First-principles data

With HSE06+D3(BJ), we obtain for a neutral V<sub>Mo</sub> center (site 1 of 3) in monoclinic W<sub>2</sub>Mo<sub>3</sub>S<sub>6</sub>Se<sub>4</sub> [Cm, No. 8] (30-atom cell) a calculated widest gap in the density of states around E<sub>F</sub> of 0.408 eV and a calculated energy gap between occupied and unoccupied states of 0.376 eV. Calculations on monoclinic ordered Sn<sub>0.3</sub>Ge<sub>0.1</sub>Si<sub>0.6</sub> [Cm, No. 8] with r²SCAN yield a calculated widest gap in the density of states around E<sub>F</sub> of 0.345 eV and a calculated energy gap between occupied and unoccupied states of 0.345 eV. Calculations on orthorhombic K<sub>2</sub>UO<sub>4</sub> [Cmmm, No. 65] with HSEsol yield a calculated widest gap in the density of states around E<sub>F</sub> of 4.013 eV and a calculated energy gap between occupied and unoccupied states of 4.013 eV. Calculations on hexagonal YHBrI [P6<sub>3</sub>mc, No. 186] with HSE06+D3(BJ) yield a calculated widest gap in the density of states around E<sub>F</sub> of 4.020 eV and a calculated energy gap between occupied and unoccupied states of 4.020 eV. Calculations on tetragonal ReOCl<sub>4</sub> [I4, No. 79] with BEEF-vdW (remark: doubtful) yield a calculated widest gap in the density of states around E<sub>F</sub> of 0.592 eV. Calculations on a neutral V<sub>Al</sub> center (site 1 of 3) in rhombohedral In<sub>2</sub>Ga<sub>2</sub>Al<sub>3</sub>N<sub>7</sub> [R3m, No. 160] (42-atom cell) with GW (G0W0 from r2SCAN) (remark: doubtful) yield a calculated widest gap in the density of states around E<sub>F</sub> of 0.533 eV and a calculated energy gap between occupied and unoccupied states of 0.533 eV. Calculations on cubic perovskite CsYbBr<sub>3</sub> with HSE06 (remark: doubtful: two programs disagree under PBEsol) yield a calculated widest gap in the density of states around E<sub>F</sub> of 2.915 eV and a calculated energy gap between occupied and unoccupied states of 2.915 eV. Calculations on a Sn<sub>Hf</sub> center in baddeleyite-type HfO<sub>2</sub> (1 in 8) with HSE06 yield a calculated widest gap in the density of states around E<sub>F</sub> of 5.344 eV and a calculated energy gap between occupied and unoccupied states of 5.344 eV. In the lab, undoped HfO2 (monoclinic, P21/c) shows a band gap of 5.7 eV.